DD-PBE0 on HSE06 geometries gives a C_O center in HfZrO4 in #7 (polar orthorhombic phase, Hf and Zr in alternate (001) planes, charge -1, spin 1/2, on the O site with 2 Hf and 2 Zr at a mean 2.19 Å, about C1 symmetry, nucleus: Hf with 6 O at 2.08 to 2.31 Å and 1 C at 2.23 Å, 2.23 Å from the atom with the most spin) (remark: this charge is never the stable one; the isotropic part lacks core polarization) an isotropic ¹⁷⁷Hf hyperfine coupling a of 76.7 MHz and an axial ¹⁷⁷Hf hyperfine coupling b (A∥ = a + 2b) of 11.5 MHz.

r2SCAN+rVV10 gives the reaction O-Si(nPr)Cl2* + H2O → O-Si(nPr)Cl(OH)* + HCl (co-reactant's ligand exchange; following O-H* + Si(nPr)Cl3 → O-Si(nPr)Cl2* + HCl; the grafted Si is bonded to one O of the surface) on non-crystalline SiO2 with 4.1 surface OH per nm² (A = 1.45 nm² per surface cell) (remark: not checked against measurements; one patch of a glass that a learned potential made) an adsorption energy before reaction (negative if bound) of -0.58 eV, a reaction energy (from the separated reactants to the separated products) of -0.21 eV, a reaction energy (from the separated reactants to the adsorbed products, before desorption) of -0.45 eV and a desorption energy of the gaseous product of 0.24 eV.

harmonic transition-state theory on r2SCAN+rVV10//rev-vdW-DF2 gives the elementary step MoOCl4* → MoCl4* + O* on O-covered Mo(110) with 10.7 preadsorbed O atoms per nm² (in-plane cell area 1.12 nm²) (remark: the same calculation in rev-vdW-DF2 missed its lab check on clean surfaces' barriers; the layer rearranges into a higher form than its reference, and a lower one may exist; a pose with a barely broken bond is lower; an adsorbed state may be short-lived; it may split as it lands; the layer has a lower arrangement that the search missed; the barrier may be far too high, as the path may not begin at the reactant's lowest pose; may be too fast, as any rise to the separated fragments isn't counted) a log10 of the forward rate constant in s⁻¹ (200 °C) of 1.6, a log10 of the forward rate constant in s⁻¹ (300 °C) of 3.4 and a log10 of the forward rate constant in s⁻¹ (400 °C) of 4.7.

r2SCAN+rVV10//rev-vdW-DF2 gives the fragmentation of adsorbed Ru(PF3) into one Ru adatom and adsorbed PF3 on Ru(0001) already carrying 5.9 P adatoms per square nanometer (in-plane cell area 1.02 nm²) (remark: this method puts whole depositions too far uphill; the surface itself rearranges; an adsorbed state may be short-lived) a reaction energy (each species adsorbed separately) of 0.16 eV.

RPBE-D3//r2SCAN+rVV10 predicts that HBr on fluorinated wurtzite ZnO(10-10) with 11.9 F/nm² (coverage 0.75 per nm², reacted: split into Br (on Zn) and H (on O), 1 Br-H bond opened) (remark: not checked against measurements; the surface is metastable, as it has a lower form; other products may be lower) has a reactive adsorption energy from the gas (negative if exothermic) of -0.86 eV.

PBEsol at r2SCAN's lattice gives Mg_Si–Si_N in beta-Si3N4 (charge -2, C1 but nearly Cs symmetry, local vibrational mode: the 2nd highest of 4 found about its light atoms, mostly of atoms other than the defect's Mg) (remark: further local modes may be missing) a harmonic wavenumber of 1175 cm-1.

ωB97M-V//r2SCAN+rVV10 predicts that the reaction Y(OCH3)3* → Y vacancy + Y(OCH3)3(g) at a top Y atom (originally bonded to 8 F) on YF3(010) (1.66 nm² cell) (remark: not checked against measurements; a state may be metastable) has a desorption energy of the etch product of 6.52 eV.

r2SCAN gives an O atom (bonded to 1 In, 2 Ga and 1 Zn; 3.66 Å from the defect) at interstitial H (charge -1; as H on metal; nearest metals Zn at 1.6 Å, Ga at 1.7 Å, Zn at 3.0 Å, Zn at 3.2 Å and Ga at 3.3 Å) in InGaZnO4 with an amorphous structure (remark: such values missed their lab check; a learned potential made the glass; usually not the lowest form at this charge) a quadrupole coupling C_Q of ¹⁷O of -3.16 MHz and a field-gradient asymmetry η of 0.52.

r2SCAN+rVV10 predicts that Cu ad-cluster of 5 atoms on Ta(110) (not reacted with the substrate) (remark: this method missed its lab check) has an energy of the heaped or upright form less the flat-lying form of 1.02 eV.

HSE06+rVV10 on r2SCAN+rVV10 geometries gives one V atom on unsupported monolayer h-BN with one missing N atom (remark: the same calculation in r2SCAN+rVV10 missed its lab check; a lower state that displaces an atom of the sheet isn't counted) a binding energy (at its deepest site, against the free atom, positive if bound) of 2.40 eV and an energy relative to an adatom on the pristine sheet (at its deepest site) of -1.85 eV.

DD-PBE0 on r2SCAN geometries predicts that an extra Cu atom in densified amorphous SiO2 (q = +2, EF = Eg/2 above the VBM, average of the lowest-energy sites of all cells) (remark: not checked against measurements; the glass is a bond-switching model) has a solution energy (against a free Cu atom) of -0.13 eV.

scalar-relativistic MP2 gives the isolated neutral S–As diatomic system (pair energy minus the sum of the isolated-atom energies, lowest state found) (remark: not checked against measurements) an interaction energy (1.5 Å apart) of 5.021 eV, an interaction energy (1.6 Å apart) of 0.965 eV, an interaction energy (1.8 Å apart) of -2.866 eV and an interaction energy (2 Å apart) of -3.683 eV.

transition-state theory on rev-vdW-DF2//r2SCAN+rVV10 gives tricarbonyl(2,3-dimethylbutadiene)ruthenium adsorbed on bare C54-TiSi2(001) (1.57 nm² cell) (remark: not checked against measurements; the slab has a lower form) a Arrhenius activation energy of molecular desorption (250 °C) of 2.92 eV, a log10 of the rate constant of molecular desorption in s⁻¹ (150 °C) of -13.1, a log10 of the rate constant of molecular desorption in s⁻¹ (250 °C) of -6.4, a log10 of the rate constant of molecular desorption in s⁻¹ (350 °C) of -1.9 and a log10 of the rate constant of molecular desorption in s⁻¹ (450 °C) of 1.3.

rev-vdW-DF2 gives AlH2/Rh(111) (remark: this method missed its lab check; a bond is so stretched that an adsorbate may be little more than its pieces) a formation energy (against Al(s) and H2(g)) of -1.90 eV.

RPBE predicts that Zn substituting for Si at the (112)[1-10] symmetric tilt grain boundary in C11b MoSi2 (one solute atom per 0.82 nm²) (remark: not checked against measurements) has a segregation energy from a substitutional site in bulk MoSi2 (negative if bound) (most stable site) of -0.18 eV.

HSE06 gives europium-doped Hf0.5Zr0.5O2 in the polar Pca2_1 phase, Eu on 18.8% of cation sites with compensating V_O on 4.69% of O sites (cell and ions relaxed to zero stress, single Hf13Zr13Eu6O61 SQS cell) (remark: the polar phase is strongly distorted; a more distorted form of the stress-free polar phase is lower) a mean static permittivity (at fixed strain) of 24.6, a static permittivity along the long axis a (at fixed strain) of 21.1, a static permittivity along b (at fixed strain) of 24.2 and a static permittivity along the polar axis c (at fixed strain) of 28.6.